Ca4Se3Cl2 (space group C2/m) was studied in r2SCAN+rVV10, where its energy of formation equals -2.4 eV per atom. monoclinic Zr₄FeSe₈ (space group C2/m) was studied in r2SCAN meta-GGA, where its energy of formation equals -1.4 eV per atom. orthorhombic PdCuTlF₅ (space group Imma) was studied in r2SCAN meta-GGA, where its energy of formation equals -1.7 eV per atom. Within r2SCAN+rVV10, monoclinic DyLa₂Cs₃S₆ (space group C2/m) is found to have an energy of formation of -2.2 eV per atom. orthorhombic ZnAu₃La₂ (space group Fmmm) was studied in r2SCAN meta-GGA, where its energy of formation equals -0.8 eV per atom. Mg2TiTa2O8 (space group C2/c) was studied in r2SCAN+U, where its energy of formation equals -3.1 eV per atom. Within r2SCAN meta-GGA, hexagonal LaHPo (space group P6̄m2) is found to have an energy of formation of -1.3 eV per atom. Within r2SCAN meta-GGA, La2WO6 (space group P212121) is found to have an energy of formation of -3.3 eV per atom. In the lab, La2WO6 (phase not stated) shows a formation enthalpy of -2807 kJ/mol. cubic Zn₂V₃N (space group P4₁32) was studied in r2SCAN meta-GGA, where its energy of formation equals -0.6 eV per atom. monoclinic Cs₂Mg(SO₄)₂·6H₂O (space group P2₁/c) was studied in r2SCAN meta-GGA, where its energy of formation equals -1.5 eV per atom. triclinic FrMn(HSO₄)(SO₄)·2H₂O (space group P1) was studied in r2SCAN+U, where its energy of formation equals -1.6 eV per atom. Within r2SCAN meta-GGA, trigonal AgKTeF₆ (space group P3) is found to have an energy of formation of -2.2 eV per atom. Within r2SCAN meta-GGA, rhombohedral Pd₆Ca₂Ge (space group R3̄m) is found to have an energy of formation of -0.7 eV per atom. monoclinic Nb₅Se₈ (space group C2/m) was studied in r2SCAN meta-GGA, where its energy of formation equals -1.0 eV per atom. Within r2SCAN+rVV10, triclinic CoLa₆Br₁₀ (space group P1̄) is found to have an energy of formation of -1.9 eV per atom. monoclinic Cd₂ICl₃ (space group C2/m) was studied in r2SCAN+rVV10, where its energy of formation equals -1.2 eV per atom. Within r2SCAN meta-GGA, trigonal RhHgAgF₆ (space group P3̄1c) is found to have an energy of formation of -1.6 eV per atom. Na2ZnSbH (space group P21/m) was studied in r2SCAN meta-GGA, where its energy of formation equals -0.4 eV per atom. Cs3Pu2Br9 (space group P-3m1) was studied in r2SCAN+U, where its energy of formation equals -2.0 eV per atom. Within r2SCAN+rVV10, monoclinic C₁₀H₁₀Li₂O₈S₂ (space group P2₁/c) is found to have an energy of formation of -0.7 eV per atom. Li3Mg2PuO6 (space group C2/m) was studied in r2SCAN meta-GGA, where its energy of formation equals -2.7 eV per atom. Within r2SCAN+rVV10, monoclinic YNaCl₄ (space group P2/c) is found to have an energy of formation of -2.5 eV per atom. Within r2SCAN+U, rhombohedral MoF₃ (space group R3̄c) is found to have an energy of formation of -2.8 eV per atom. Within r2SCAN meta-GGA, orthorhombic RuY₃B₇ (space group Cmcm) is found to have an energy of formation of -0.7 eV per atom. Within r2SCAN meta-GGA, rhombohedral Co₆Nb₄Ta₃ (space group R3̄m) is found to have an energy of formation of -0.1 eV per atom. Within r2SCAN meta-GGA, tetragonal Rh₄Mg₃As (space group I4/mmm) is found to have an energy of formation of -0.6 eV per atom. monoclinic Zn₄Si₂O₉H₂ (space group Cm) was studied in r2SCAN meta-GGA, where its energy of formation equals -2.0 eV per atom. Within r2SCAN+rVV10, monoclinic AlTl₃S₃ (space group P2₁/c) is found to have an energy of formation of -0.8 eV per atom. orthorhombic CsB₃O₅ (space group P2₁2₁2₁) was studied in r2SCAN meta-GGA, where its energy of formation equals -2.6 eV per atom. monoclinic TiLi₃F₆ (space group C2/c) was studied in r2SCAN+U, where its energy of formation equals -3.4 eV per atom. Within r2SCAN meta-GGA, monoclinic SnIn₂ (space group C2/m) is found to have an energy of formation of 0.0 eV per atom. Within r2SCAN meta-GGA, orthorhombic SnIn₂O₅ (space group Pnma) is found to have an energy of formation of -1.8 eV per atom.